r2SCAN run on a-InGaO (In:Ga = 2:1), O atom (bonded to 4 In; 3.60 Å from the defect) at interstitial H (charge +1; as a hydroxyl; nearest metals In at 2.6 Å, In at 2.8 Å, In at 2.8 Å, Ga at 3.3 Å and In at 3.6 Å) (remark: such values missed their lab check; a learned potential made the glass) finished: ¹⁷O quadrupole coupling C_Q (eQV_zz/h) = 2.80 MHz, η_Q = 0.36
RPBE ΔSCF on r²SCAN+rVV10 geometries run on Ir(111)-(2×2) with 0.25 ML of O in fcc sites, C atom (bonded to H, 2 C and Ir; one of 7 alike) of intact adsorbed (1,5-cyclooctadiene)(ethylcyclopentadienyl)iridium, coverage 0.98 per nm² (remark: its lab check passed, but had no case like this; the hole is probably overscreened in this small cell; a charge-transfer final state, so the main line may lie higher) finished: C 1s core-level binding energy (CLBE, Fermi-level reference, aligned to one measured peak) = 284.67 eV
ωB97M-V/SMD//B3LYP-D4 run on first intermediate in the aqueous cleavage of the Si-N bond of Si(NH2)F2-NHSiH3 (a cluster model of silicon nitride) by HO2⁻ (keeping its O-O bond), 3 further explicit waters, etchant at 1 mol/L, associative path; at this point: adduct finished: Wiberg bond index of the Si–N bond to the leaving group = 0.74, charge of the central Si in Knizia's intrinsic atomic orbital scheme = 1.85 e, charge of the departing N atom in the intrinsic atomic orbital basis = -1.19 e, WBI(Si–O, new bond) = 0.62
DD-r²SCAN run on monoclinic hafnium(IV) oxide, Ta_Hf-In_Hf, in its lowest form at each charge (remark: the supercell may bias an open shell's anisotropy; not checked against measurements) finished: lowest eigenvalue of the elastic dipole tensor in charge state -1, with the Fermi level at the VBM (positive for lattice expansion) = -1.0 eV, P_2 (principal elastic dipole components ordered P_1 ≤ P_2 ≤ P_3, positive = expansive), q = -1, E_F = E_VBM = 2.6 eV, highest principal component of the elastic dipole tensor, P_max (charge state -1, Fermi level at the valence band maximum, positive for expansion of the host) = 5.5 eV
r2SCAN run on amorphous Ga-Zn oxide (Ga:Zn = 1:5), Zn atom (bonded to 4 O; 2.81 Å from the defect) at an O vacancy with one H 2.1 Å away (charge -1; as H on metal; the missing O was bonded to 1 Ga and 2 Zn; the metals nearest to the vacant site are Ga at 1.4 Å, Zn at 1.7 Å, Zn at 1.7 Å, Zn at 2.9 Å and Ga at 3.2 Å) (remark: not checked against measurements; a learned potential made the glass; metals trap two of the electrons, and in HSE06 such forms are almost never as stable as charge +1; without the cell's charged background, about 0.2 eV higher per unit of positive charge; with the core hole its sign may differ) finished: initial-state Zn 1s core-level binding energy shift relative to the Zn average in the defect-free film = 0.16 eV, initial-state contribution to the Zn 1s binding energy shift, referenced to the same atom with no defect present = -0.01 eV
PBEsol on HSE06 geometries run on hexagonal gallium mononitride, Fe_Ga-Ca_Ga, charge -1, spin 5/2, about Cs symmetry, nucleus: Fe with 4 N at 1.89 to 2.00 Å, part of the defect and with the most spin finished: local spin population from Voronoi analysis = 3.775 electrons
PBEsol ΔSCF on r²SCAN+rVV10 geometries run on (101) facet of SiO2 in the α-cristobalite phase capped with 4.9 NH2 per nm², Hf atom (bonded to 4 Cl, and to N and O of the surface) of intact adsorbed HfCl4, coverage 0.61 per nm² (remark: not checked against measurements; one of several forms of this termination; the surface is metastable, as it has a lower form; less sure for a transition metal in a compound) finished: Hf 4f7/2 chemical shift referenced to the hafnium atom bonded to 4 Cl in the free HfCl4 molecule = -2.48 eV
r2SCAN run on zinc-blende GaAs (F-43m), N on As's site next to Sn on Ga's site, charge 0, C3v symmetry, local vibrational mode: the 2nd highest of 2 (remark: less sure, as it changed much with one k-point; may lie within the host's longitudinal optical band) finished: change in harmonic vibrational frequency on ¹⁵N labelling of the ¹⁴N atom of the defect = -6.0 cm⁻¹
r²SCAN on r²SCAN+rVV10 geometries run on TiN(111), with a full layer of NH in the places of the next N, C atom (in C9H21O3Ti; bonded to H, O and 2 C; one of 3 alike) of the adsorbed product of the step N-H* + Ti(OiPr)4 → N-Ti(OiPr)3* + iPrOH, coverage 1.08 per nm² (remark: an idealized termination; the product may have lower forms; the hole is probably overscreened in this small cell) finished: Bader charge on C in the core-hole state, including the charge of the hole = -0.53 e, Bader electrons gained by the adsorbate upon core-hole creation (overestimates the charge transfer) = 0.64
r²SCAN-D4/SMD//B3LYP-D4 run on the aqueous cleavage of the Ge-H bond of GeH3-H by F⁻ with NH4⁺, 3 further explicit waters, etchant at 1 mol/L, its parts already together, direct path with no adduct (remark: this method missed its lab check; ωB97M-V's barriers for Ge and SiGe are far above those from measured etch rates) finished: ΔG‡ at 25 °C (maximum rise in G from the reactants or any prior minimum) = 134.6 kJ mol⁻¹, decadic logarithm of the Eyring–Polanyi rate per bond in s⁻¹ at 25 °C with the pre-formed etchant complex at 1 mol dm⁻³ = -10.8
HSE06//r²SCAN+rVV10 run on hydroxylated α-Al2O3(1-102), with 4.1 terminal OH and 4.1 bridging OH per nm², after adsorbing 0.8 HF per nm², 1.22 nm² cell (remark: the starting surface has a lower form) finished: valence-band maximum (VBM) of the upper half-slab on the absolute vacuum scale = -7.38 eV, E_CBM − E_vac for the slab's top half = -1.10 eV
LAK on r²SCAN geometries run on Ga-doped ZnSe (F-43m, 6.25% of Zn sites substituted, 1.4×10²¹ cm⁻³), periodic array of neutral dopants, at the undoped r2SCAN lattice, no spin-orbit coupling (remark: not checked against measurements; its carriers are neither clearly free nor bound; the conduction band edge is ill-defined) finished: shift of the lowest majority-spin component of the split CBM relative to the undoped CBM = -0.532 eV, percentage spectral weight in the lowest-lying majority-spin level of the split conduction band bottom = 66 %, energy shift upon doping of the second-lowest majority-spin level of the split conduction band minimum = 0.603 eV, spectral weight of the second-lowest CBM-derived level (majority spin) = 33 %
r2SCAN run on a-InGaO (In:Ga = 1:5), Ga atom (bonded to 5 O; 3.20 Å from the defect) at interstitial H (charge -1; as H on metal; nearest metals Ga at 1.6 Å, Ga at 1.7 Å, Ga at 2.7 Å, Ga at 3.1 Å and Ga at 3.1 Å) (remark: such values missed their lab check; a learned potential made the glass; usually not the lowest form at this charge) finished: ⁷¹Ga NMR quadrupolar coupling parameter C_Q = 15.3 MHz, η_Q = 0.65
HSE06-D3//r²SCAN+rVV10 run on dicobalt hexacarbonyl tert-butylacetylene adsorbed on Ge(100)-(2×1), with one OH and one H on each dimer, and every OH on the same side of the row, coverage 0.78 per nm², intact (remark: not checked against measurements) finished: ΔE_ads (negative means binding) = -0.89 eV
rev-vdW-DF2 run on bare RuO2(110), ordered monolayer of the sulfonic acid C12H26O3S (R-SO3H → RSO3* + H*, R = dodecyl, H* on a surface anion), 5.1 molecules per nm², 2 per cell (remark: this kind of calculation missed its lab check; r2SCAN+rVV10's magnetism here may be an artefact; not every molecule is bonded to the surface; protons moved, so the layer isn't quite the equation's product; without spin, though the layer may be magnetic) finished: molecular layer thickness, taken as the vertical distance from the uncoated surface's top atom to the layer's top atom, H not counted = 16.5 Å
r2SCAN run on Ru (P63/mmc), cleavage through a sheet of Ni on Ru sites in the (0001) plane, 3.95 Ni per nm² or 1 per 4 primitive cells of the plane, neutral cell, cut between atomic planes 2.13 Å apart, with Ni on the relaxed surface after cleaving finished: Bader charge on Ni = -0.01 e, shortest Ni-Ru interatomic distance = 2.544 Å, Ni height above the topmost host atom = -0.01 Å
r2SCAN run on a-In–Ga–Zn–O with cation ratio In:Ga:Zn = 2:3:1, In atom (bonded to 6 O; 3.89 Å from the defect) at an O vacancy holding one H (charge +1; as H on metal; the missing O was bonded to 2 Ga and 1 Zn; nearest metals Ga at 1.7 Å, Zn at 2.2 Å, Ga at 2.2 Å, Zn at 2.8 Å and Ga at 3.2 Å) (remark: such values missed their lab check, which had only other elements; a learned potential made the glass; includes a lasting rearrangement of the glass) finished: ¹¹⁵In nuclear quadrupole coupling constant (C_Q) = 127 MHz, η_Q = 0.75
rev-vdW-DF2 run on Cl loss from SiH2Cl2* to form SiH2Cl* and Cl* on the Si-terminated (111) facet of C54-type TiSi2 already bearing 15.4 F adatoms per nm², 1.36 nm² cell (remark: this method missed its lab check on clean surfaces' barriers; the layer has a lower arrangement that the search missed; the surface itself rearranges; counts from the reactant's rearranged layer; may include a further rebuilding of the surface; it binds differently on the clean surface; the clean surface's value is doubtful) finished: transition-state destabilization relative to the clean surface, both energies referenced to the gas (positive = less stable) = 1.57 eV
TASK run on W_Hf point defect close to the interface of amorphous HfO2 on amorphous SiO2, 0.3 Å into the amorphous HfO2 from interface 2, at a site bonded to 7 O (remark: one site in one model; not converged with the cell's size; the same calculation in HSE06 missed its lab check) finished: E_t − E_v (+2/+1), a-HfO2 = 2.18 eV, E_t − E_v (+1/0), a-HfO2 = 2.80 eV
RPBE on r²SCAN geometries run on ditantalum carbide (P-3m1, No. 164), vacancy-assisted lanthanum migration, on Ta's site, paired with a vacancy of Ta (remark: not checked against measurements; activation energies built on it missed their lab check) finished: migration barrier within the (001) plane = 4.75 eV, upper bound on the 3D migration barrier = 6.77 eV, energy of the highest solute–vacancy exchange transition state above the lowest-energy solute–vacancy pair = 4.75 eV
harmonic transition-state theory on rev-vdW-DF2 run on reaction Si3H8* → SiH3SiH2* + SiH3* on Ni-terminated δ-Ni2Si(100) (axes b < a < c) precovered with 13.4 Si per nm², 1.05 nm² cell (remark: this method missed its lab check on clean surfaces' barriers; the surface itself rearranges) finished: log10(k_1/s⁻¹), forward step, T = 200 °C = 5.5, log10(k_1/s⁻¹), forward step, T = 300 °C = 6.6, log10(k_1/s⁻¹), forward step, T = 400 °C = 7.4, log10 of the reverse reaction rate per site in s⁻¹ at unit coverages and 300 °C = -6.0, log10 of the reactive sticking coefficient at 300 °C = -4.8
r²SCAN+rVV10 with HSE06 band edges run on Bi3SbTe6 (R-3m, No. 166), Ar_i defect, an ordered alloy (remark: a lower state may be missing; this method missed its lab check) finished: only stable charge state q = 0.00 e
r²SCAN with semicore states run on a-InZnO (In:Zn = 5:1), O atom (bonded to 3 In at 2.06 to 2.15 Å), defect-free, quenched sample 7 (remark: such values missed their lab check; a learned potential made the glass) finished: ¹⁷O quadrupole coupling C_Q (eQV_zz/h) = 5.25 MHz
RPBE//rev-vdW-DF2 run on TaBr5* → TaBr4* + Br* over Al-terminated Al3Ta(110) in the presence of 3.6 CH3CH(CH2)CH3 per nm², 1.4 nm² cell (remark: the layer rearranges into a higher form than its reference, and a lower one may exist; the reactant is unbound in this method, so this means little) finished: forward activation barrier from the adsorbed reactant = 0.70 eV